Simulation summary

NbPtAu (P4/nmm), (001) surface; r²SCAN; surface energy: 0.96 J/m²
Au(1 1 1) slab; PBE; surface energy: 0.74 J/m² [experimental value: Au (fcc, Fm-3m): mean surface energy 1.4 J/m² (solid surface tension)]